Task: estimate the rev-vdW-DF2 result for surface-bound CHC on the (10-15) facet of ruthenium (lateral cell area: 1.35 nm²) (remark: the surface itself rearranges).
Answer: work function (11.1 per nm²) 3.98 eV and mean Bader charge per adsorbate (11.1 per nm²) -0.56 e